First-principles data

Sr<sub>2</sub>BiSbO<sub>6</sub> [R-3], under 8 GPa by evGW0@r2SCAN → calculated band gap E<sub>g</sub> 3.8 eV
Sb<sub>2</sub>O<sub>3</sub> (antimony trioxide) [P2<sub>1</sub>/c] by HSE06+D3(BJ) → calculated band gap E<sub>g</sub> 3.4 eV; vs experimental value: Sb2O3 (senarmontite, Fd-3m): band gap = 4.2 eV
Au<sub>2</sub>Ga<sub>2</sub>SeS<sub>3</sub> [Cm] by WC → calculated band gap E<sub>g</sub> 1.5 eV
SnS<sub>2</sub> (tin disulfide) [R-3m], under biaxial strain of -1.6% in the (0001) plane by GGA-PBEsol → calculated band gap E<sub>g</sub> 1.4 eV; vs experimental value: unstrained SnS2 (P-3m1): band gap = 2.28 eV (single crystal, 300 K, indirect, XPS and IPES)
Mg<sub>2</sub>AgZn<sub>3</sub> [R-3m] by HSE → calculated band gap E<sub>g</sub> 0.0 eV
ScAl<sub>2</sub>Si<sub>2</sub> [P-3m1] by WC → calculated band gap E<sub>g</sub> 0.0 eV
Hf2N2S [P-3m1], +2.25% uniaxial strain along [0001], other dimensions held by GLLB-SC → calculated band gap E<sub>g</sub> 2.0 eV
Zr<sub>2</sub>AuAg [P4/mmm], using the Zr<sub>2</sub>AuZn cell parameters by HISS → calculated band gap E<sub>g</sub> 0.0 eV
Sr<sub>2</sub>LaTaSe<sub>6</sub> [R-3] by r²SCAN → calculated band gap E<sub>g</sub> 1.1 eV
Co2Pt8ZnCd [I4/mmm], at 10 GPa by HSE → calculated band gap E<sub>g</sub> 0.0 eV
LaScAl<sub>2</sub> [Fm-3m], using the LaScZn<sub>2</sub> cell parameters by TPSS → calculated band gap E<sub>g</sub> 0.0 eV
HfTaNbC<sub>2</sub> [Imm2], under biaxial strain of -2% in the (001) plane by r2SCAN+SOC → calculated band gap E<sub>g</sub> 0.0 eV
SrGaN [P4/nmm], under uniaxial strain of -3% in the [100] direction by r²SCAN → calculated band gap E<sub>g</sub> 0.0 eV
Tl<sub>2</sub>PdHgCl<sub>6</sub> [C2/m], +1.5% [001]/[010] shear strain by HSE → calculated band gap E<sub>g</sub> 2.8 eV
Ba<sub>2</sub>Rh<sub>2</sub>Si<sub>3</sub>Ge<sub>3</sub> [C2], -2.25% uniaxial deformation along [001], cell otherwise fixed by HSE → calculated band gap E<sub>g</sub> 0.0 eV
Ga2AlBAs4 [P3m1], on the lattice of Ga2AlBP4 by SCAN → calculated band gap E<sub>g</sub> 0.4 eV
zinc-blende CdTe [F-43m], -1.6% uniaxial strain along [110] by TASK → calculated band gap E<sub>g</sub> 1.9 eV; vs experimental value: unstrained CdTe (cubic, F-43m): band gap = 1.45 eV
TiMo3B4 [Pmm2] by GAM → calculated band gap E<sub>g</sub> 0.0 eV
K<sub>2</sub>CaTiS<sub>4</sub> [P2/m] by vdW-DF2 → calculated band gap E<sub>g</sub> 0.4 eV
WV3C4 [P-6m2], on the lattice of WMo3C4 by HSE → calculated band gap E<sub>g</sub> 0.0 eV
SrGa<sub>4</sub>O<sub>7</sub> [C2/c], under uniaxial strain of +0.8% in the [001] direction by LDA → calculated band gap E<sub>g</sub> 2.5 eV
NbCr<sub>2</sub>C<sub>2</sub>N [Amm2], using the NbW<sub>2</sub>C<sub>2</sub>N cell parameters by HSE → calculated band gap E<sub>g</sub> 0.0 eV
In<sub>2</sub>Ga<sub>2</sub>N<sub>3</sub>As [Pmm2], under biaxial strain of +3.6% in the (010) plane by r2SCAN-L → calculated band gap E<sub>g</sub> 0.0 eV
zinc-blende ZnS [F-43m], (110) biaxial strain, ε<sub>∥</sub> = +2%, ε<sub>⊥</sub> = 0 by MS-PBEl → calculated band gap E<sub>g</sub> 2.3 eV; vs experimental value: unstrained ZnS (sphalerite, F-43m): band gap = 3.6 eV